Calculations on a-Si–Ca–O–N (29.9 at.% Si, 7.9 at.% Ca, 51 at.% O and 11.2 at.% N) with r²SCAN+rVV10 (remark: a learned potential made the glass; this method failed its lab check; its conductivities tend to be low) yield a thermal conductivity at 600 K from Allen-Feldman theory of 1.03 W/(m·K). Calculations on amorphous Ge15Te46Se39 with r²SCAN+rVV10 (remark: a learned potential made the glass; this method failed its lab check; its conductivities tend to be low) yield a thermal conductivity at 100 K from Allen-Feldman theory of 0.119 W/(m·K), a thermal conductivity at 150 K from Allen-Feldman theory of 0.123 W/(m·K), a thermal conductivity at 200 K from Allen-Feldman theory of 0.125 W/(m·K), a thermal conductivity at 250 K from Allen-Feldman theory of 0.126 W/(m·K), a thermal conductivity at 400 K from Allen-Feldman theory of 0.127 W/(m·K) and a thermal conductivity at 500 K from Allen-Feldman theory of 0.127 W/(m·K). With r²SCAN+rVV10, we obtain for a-Hf–La–Si–O–N (20.3 at.% Hf, 15.8 at.% La, 4.5 at.% Si, 31.5 at.% O and 27.9 at.% N) (remark: a learned potential made the glass; this method failed its lab check; its conductivities tend to be low) a thermal conductivity at 600 K from Allen-Feldman theory of 0.782 W/(m·K). With r²SCAN+rVV10, we obtain for amorphous Zn56Ge30W14 oxide (remark: a learned potential made the glass; this method failed its lab check; its conductivities tend to be low) a thermal conductivity at 600 K from Allen-Feldman theory of 0.711 W/(m·K). With r²SCAN+rVV10, we obtain for a-Hf–Si–La–O (18 at.% Hf, 9 at.% Si, 7.6 at.% La and 65.4 at.% O) (remark: a learned potential made the glass; this method failed its lab check; its conductivities tend to be low) a thermal conductivity at 600 K from Allen-Feldman theory of 0.792 W/(m·K). Calculations on amorphous In55Zn24Zr21 oxide with r²SCAN+rVV10 (remark: a learned potential made the glass; this method failed its lab check; its conductivities tend to be low) yield a thermal conductivity at 100 K from Allen-Feldman theory of 0.461 W/(m·K), a thermal conductivity at 150 K from Allen-Feldman theory of 0.611 W/(m·K), a thermal conductivity at 200 K from Allen-Feldman theory of 0.715 W/(m·K), a thermal conductivity at 250 K from Allen-Feldman theory of 0.786 W/(m·K), a thermal conductivity at 400 K from Allen-Feldman theory of 0.894 W/(m·K) and a thermal conductivity at 500 K from Allen-Feldman theory of 0.925 W/(m·K). With r²SCAN+rVV10, we obtain for a-Si–Zr–Sr–Mg–O–N (23.2 at.% Si, 9.5 at.% Zr, 6.6 at.% Sr, 2.1 at.% Mg, 26.9 at.% O and 31.6 at.% N) (remark: a learned potential made the glass; this method failed its lab check; its conductivities tend to be low) a thermal conductivity at 600 K from Allen-Feldman theory of 0.966 W/(m·K). Calculations on a-Hf–Si–Zr–O (15.7 at.% Hf, 10.3 at.% Si, 7.3 at.% Zr and 66.7 at.% O) with r²SCAN+rVV10 (remark: a learned potential made the glass; this method failed its lab check; its conductivities tend to be low) yield a thermal conductivity at 100 K from Allen-Feldman theory of 0.358 W/(m·K), a thermal conductivity at 150 K from Allen-Feldman theory of 0.497 W/(m·K), a thermal conductivity at 200 K from Allen-Feldman theory of 0.601 W/(m·K), a thermal conductivity at 250 K from Allen-Feldman theory of 0.676 W/(m·K), a thermal conductivity at 400 K from Allen-Feldman theory of 0.804 W/(m·K) and a thermal conductivity at 500 K from Allen-Feldman theory of 0.846 W/(m·K). With r²SCAN+rVV10, we obtain for amorphous Hf76Al18La6 oxynitride with 24% N (remark: a learned potential made the glass; this method failed its lab check; its conductivities tend to be low) a thermal conductivity at 600 K from Allen-Feldman theory of 0.931 W/(m·K). With r²SCAN+rVV10, we obtain for amorphous Sn48Zn34W18 oxide (remark: a learned potential made the glass; this method failed its lab check; its conductivities tend to be low) a thermal conductivity at 600 K from Allen-Feldman theory of 0.791 W/(m·K). Calculations on a-Hf–Ti–O (17.7 at.% Hf, 15.7 at.% Ti and 66.7 at.% O) with r²SCAN+rVV10 (remark: a learned potential made the glass; this method failed its lab check; its conductivities tend to be low) yield a thermal conductivity at 600 K from Allen-Feldman theory of 1.10 W/(m·K). Calculations on a-GeAsSe (atomic ratio Ge:As:Se = 18:40:42) with r²SCAN+rVV10 (remark: a learned potential made the glass; this method failed its lab check; its conductivities tend to be low) yield a thermal conductivity at 100 K from Allen-Feldman theory of 0.141 W/(m·K), a thermal conductivity at 150 K from Allen-Feldman theory of 0.150 W/(m·K), a thermal conductivity at 200 K from Allen-Feldman theory of 0.154 W/(m·K), a thermal conductivity at 250 K from Allen-Feldman theory of 0.156 W/(m·K), a thermal conductivity at 400 K from Allen-Feldman theory of 0.159 W/(m·K) and a thermal conductivity at 500 K from Allen-Feldman theory of 0.159 W/(m·K).